1. MoGe (space group P4/nmm, #129): r2SCAN meta-GGA (remark: without LO-TO splitting) ω<sub>max</sub>(Γ) 250 cm^-1